First-principles data

We ran HSE06 on a beryllium-on-boron substitution next to a carbon-on-nitrogen substitution in boron nitride in F-43m, No. 216 (charge -1, spin 1/2, about C3v symmetry, nucleus: B with 1 C at 1.55 Å and 3 N at 1.57 to 1.59 Å, 1.55 Å from the atom with the most spin, mean of 3 alike) (remark: in a test radical the isotropic part was over 25% off the all-electron value) and found that its principal ¹¹B hyperfine coupling constant of smallest magnitude is -8.13 MHz, its intermediate-magnitude principal value of A(¹¹B) is -17.1 MHz, its boron-11 HFC principal value (largest in magnitude) is -17.7 MHz and its core spin-polarisation contribution to the ¹¹B Fermi contact term is 1.21 MHz.